DFT results

PET-OMat-S (machine-learned potential) gives K4As3 [No. 63] a shear modulus (Hill average) of 10.33 GPa, a Young's modulus (Hill average) of 25.52 GPa, a Poisson's ratio (Hill average) of 0.236, a longitudinal speed of sound in a polycrystal of 3.360 km/s, a transverse speed of sound in a polycrystal of 1.976 km/s and an elastic Debye temperature of 200.9 K.

PBE predicts that LaPb3 [No. 221] (using the LaSn3 cell parameters) has a shear modulus (Hill average) of 30.39 GPa, a Young's modulus (Hill average) of 79.98 GPa, an elastic constant C11 of 98.53 GPa, an elastic constant C12 of 59.22 GPa, an elastic constant C44 of 40.71 GPa and a Poisson's ratio (Hill average) of 0.316.

MACE-MPA-0+D3(BJ) (machine-learned potential) predicts that SrPbZr2O6 [No. 38] has a shear modulus (Hill average) of 62.12 GPa and a Young's modulus (Hill average) of 159.8 GPa.

PET-OMAD-S (machine-learned potential) predicts that SiAs2 (silicon diarsenide) [No. 205] (using the SiP2 cell parameters) has a shear modulus (Hill average) of 76.61 GPa, a Young's modulus (Hill average) of 203.3 GPa, an elastic constant C11 of 287.5 GPa, an elastic constant C12 of 149.3 GPa, an elastic constant C44 of 82.09 GPa and a Poisson's ratio (Hill average) of 0.327.

PBEsol predicts that Cu2GaInO4 [No. 164] has a shear modulus (Hill average) of 43.60 GPa, a Young's modulus (Hill average) of 118.9 GPa, an elastic constant C11 of 187.8 GPa, an elastic constant C12 of 85.86 GPa and an elastic constant C13 of 110.6 GPa.

PBEsol gives Cd2SSe [P3m1] a shear modulus (Hill average) of 16.55 GPa, a Young's modulus (Hill average) of 45.28 GPa, an elastic constant C11 of 80.72 GPa, an elastic constant C12 of 48.89 GPa and an elastic constant C13 of 41.11 GPa.

PBE gives KBa4Bi3O [No. 140] (using the KBa4Sb3O cell parameters) a shear modulus (Hill average) of 17.29 GPa, a Young's modulus (Hill average) of 43.20 GPa, an elastic constant C11 of 52.49 GPa, an elastic constant C12 of 14.34 GPa and an elastic constant C13 of 19.01 GPa.

Stillinger-Weber (force field) predicts that HgZn3S3Se [No. 156] has a shear modulus (Hill average) of 29.53 GPa, a Young's modulus (Hill average) of 79.06 GPa, an elastic constant C11 of 120.8 GPa, an elastic constant C12 of 61.17 GPa, an elastic constant C13 of 59.36 GPa and an elastic constant C33 of 134.4 GPa.

PBE predicts that ScPtSb [No. 216] (using the ScNiSb cell parameters) has a shear modulus (Hill average) of 69.43 GPa, a Young's modulus (Hill average) of 186.8 GPa, an elastic constant C11 of 277.1 GPa, an elastic constant C12 of 162.4 GPa and an elastic constant C44 of 78.90 GPa.

PET-MAD-S 1.6 (machine-learned potential) gives Lu2ScAl9 [No. 164] a shear modulus (Hill average) of 57.34 GPa, a Young's modulus (Hill average) of 137.5 GPa, an elastic constant C11 of 155.7 GPa, an elastic constant C12 of 38.51 GPa, an elastic constant C13 of 34.82 GPa and an elastic constant C33 of 157.8 GPa.

MACE-MPA-0 (machine-learned potential) predicts that InAlSb2 [No. 156] has a shear modulus (Hill average) of 20.21 GPa, a Young's modulus (Hill average) of 52.57 GPa, an elastic constant C11 of 70.78 GPa, an elastic constant C12 of 34.23 GPa, an elastic constant C13 of 24.87 GPa and an elastic constant C33 of 86.69 GPa.

PET-MAD-S 1.6 (machine-learned potential) predicts that Ge9C [No. 160] has a shear modulus (Hill average) of 45.43 GPa, a Young's modulus (Hill average) of 113.1 GPa, an elastic constant C11 of 134.4 GPa, an elastic constant C12 of 47.10 GPa, an elastic constant C13 of 34.45 GPa and an elastic constant C33 of 165.6 GPa.